Computed values

With SOGGA, we obtain for the (100) face of ScSr2O3F (space group P4/nmm) (6.0 Å thin film) an electron affinity of 1.5 eV.

Calculations on the (100) face of AlGa3BAs5 (space group Imm2) (7.7 Å thin film) with r2SCAN+D3(BJ) yield an electron affinity of 4.4 eV.

With HSE06 hybrid DFT, we obtain for the (10-10) face of beta-Be3N2 (4.9 Å thin film) an electron affinity of 1.8 eV.

With HSE06 hybrid DFT, we obtain for the (010) surface of In2Ga3As3Sb2 (space group Cm) (4.2 Å film) an electron affinity of 3.5 eV.

With r2SCAN+D3(BJ), we obtain for the (001) face of baryte (BaSO4) (3.6 Å thin film) an electron affinity of 1.5 eV.

With r2SCAN meta-GGA, we obtain for the (100) surface of Be2SnGeP4 (space group I-4) (5.3 Å film) (remark: doubtful: the cells may differ in a second way, such as a distortion that only some of them made, so their differences needn't come from the stated change) an electron affinity of 4.6 eV.

Calculations on the (001) surface of ErVO4 (space group I41/a) (5.5 Å film) with DFT (PBEsol) yield an electron affinity of 6.3 eV.

Calculations on the (11-20) surface of CsRbLa2O4 (space group P-6m2) (7.4 Å film) with DFT (PBEsol) yield an electron affinity of 0.9 eV.